compound; space group; system; functional; remark; surface energy [J/m^2]; experiment
Cs3HF2; Immm; (001) surface, 19.2 Å film; PBEsol+D3(BJ); doubtful: it includes the strain energy of another functional's geometry; 0.42; -
(110) tetragonal Zr2OsCu surface; P4/mmm, #123; 9.2 Å thin film; MACE-MPA-0 (machine-learned potential); -; 1.57; -
(100) orthorhombic LaScAl2O6 surface; Imm2, #44; 5.3 Å thin film; PBEsol; doubtful: the cells may differ in a second way, such as a distortion that only some of them made, so their differences needn't come from the stated change; 1.21; -
(11-20) trigonal InGaAlP3 surface; P3m1, #156; 8.0 Å thin film; PBE; -; 0.66; -
(11-20) rhombohedral TlVC2 surface; R3m, #160; 5.2 Å thin film; LDA; -; 1.66; -
beta-SbO2; C2/c; (001) surface, 9.1 Å film; PBEsol; -; 1.57; -
(11-20) trigonal Ge6SiC surface; P3m1, #156; 5.7 Å thin film; PBEsol; -; 0.78; -
(001) orthorhombic CePtSi2 surface; Cmcm, #63; 8.5 Å thin film; MACE-MPA-0 (machine-learned potential); -; 1.15; -
rhombohedral LiFeO2 (lithium iron(III) oxide); R-3m, #166; (11-20) surface plane, 5.6 Å thin film; r2SCAN; doubtful: it includes the strain energy of another functional's geometry; 1.36; -
(100) tetragonal STO surface; -; 11.0 Å thin film; PBEsol; -; 1.07; -
NiIr; P4/mmm; (110) surface, 3.8 Å film; SevenNet-0 (machine-learned potential); -; 2.03; -
ZrGeO4; I41/a; (001) surface, 13.2 Å film; PBE; doubtful: it includes the strain energy of another functional's geometry; 0.78; -
(11-20) trigonal SnGe2SeTe2 surface; P3m1, #156; 6.3 Å thin film; PET-MAD-S 1.6 (machine-learned potential); -; 0.43; -
Hf5ZrN6; C2/m; (100) surface, 20.3 Å film; PBEsol; -; 1.69; -
PtNiGe2; Pmn21; (100) surface, 3.6 Å film; PBEsol; doubtful: it includes the strain energy of another functional's geometry; 1.11; -
(001) monoclinic BaNi2As2 surface; C2/m, #12; 7.8 Å thin film; r2SCAN; doubtful: it includes the strain energy of another functional's geometry; 0.63; -
(001) alpha-cristobalite-like carbon dioxide surface; -; 4.2 Å thin film; PBEsol; -; -0.44; -
(111) L12 Fe3Pd surface; Pm-3m, #221; 4.2 Å thin film; SevenNet-l3i5 (machine-learned potential); -; 1.48; -
(11-20) trigonal HfTaNbC3 surface; P3m1, #156; 8.0 Å thin film; MACE-MPA-0 (machine-learned potential); -; 2.87; -
(11-20) rhombohedral Si2CGe surface; R3m, #160; 5.1 Å thin film; PET-MAD-S 1.6 (machine-learned potential); -; 0.94; -
(001) B20 manganese monosilicide surface; P2_13, #198; 8.9 Å thin film; PBEsol; -; 2.45; -
(110) rock-salt hafnium nitride surface; -; 19.3 Å thin film; MACE-MPA-0 (machine-learned potential); -; 2.38; -
(001) monoclinic AgCuF4 surface; P2_1/c, #14; 10.6 Å thin film; LDA; -; 0.29; -
(110) orthorhombic ZrTiSi4 surface; F222, #22; 8.6 Å thin film; PBEsol; doubtful: it includes the strain energy of another functional's geometry; 2.26; -
(110) cubic Fe2RhCo surface; Fm-3m, #225; 6.1 Å thin film; MACE-MPA-0 (machine-learned potential); -; 2.04; -
TiIrO4; Cmmm; (010) surface, 12.9 Å film; PBE; doubtful: it includes the strain energy of another functional's geometry; 0.87; -
Pd; Fm-3m; (111) surface, 6.7 Å film; PET-OMat-S (machine-learned potential); -; 1.28; Pd (fcc, Fm-3m): mean surface energy 2.1 J/m²
orthorhombic tridymite (silica); C222_1, #20; (110) surface plane, 4.4 Å thin film; PBE; -; 0.53; SiO2 (amorphous): mean surface energy 0.27 J/m² (surface enthalpy)
Hg3S2Se; Cm; (010) surface, 19.0 Å film; Stillinger-Weber (force field); -; 0.60; -
(10-10) trigonal AuCuGe2 surface; P-3m1, #164; 13.7 Å thin film; PET-OMAD-S (machine-learned potential); -; 0.81; -
(100) tetragonal TiNbO4 surface; I-4m2, #119; 3.9 Å thin film; r2SCAN+rVV10; doubtful: it includes the strain energy of another functional's geometry; 0.85; -
(110) orthorhombic FeNiB surface; Fmmm, #69; 7.1 Å thin film; PET-OMat-S (machine-learned potential); -; 2.34; -